monoclinic NaOH, under biaxial strain of +1% in the (001) plane by PBE -> electron effective mass m* 0.48 m0